DFT results

According to DFT-HSE06, the (10-10) facet of AlZn2AgLa4 [R-3m, #166] (7.6 Å slab) has a density of states within about 0.2 eV of the Fermi level of 0.846 states/eV per atom.
At the r2SCAN+D3(BJ) level, Ta4SeS11 [Pm, #6] shows a lattice constant a of 9.468 Å, a lattice constant b of 3.394 Å, a lattice constant c of 9.821 Å, a density of 6.356 g/cm³, a mean distance to the nearest neighbour of 2.469 Å and a β of the conventional cell of 107.0 °.
At the DFT (LDA) level, As substituting for Sn in 2H-SnS2 [P-3m1] (1 in 9) shows a calculated widest gap near the Fermi level of 0.730 eV and a calculated gap between filled and empty levels of 0.000 eV. As measured, undoped SnS2 (berndtite, P-3m1) has a band gap of 2.1 eV.
At the DFT-PBEsol level, a substitutional chromium impurity at the iron site in Ni5Pt2Fe2Mn [C2/m, #12] (1-in-6 replacement) (remark: doubtful) shows a lattice constant a of 8.023 Å, a lattice constant b of 3.633 Å, a lattice constant c of 8.111 Å, a mean distance from the doped site to its 12 nearest neighbours of 2.534 Å and a change in volume per atom of -0.468 %.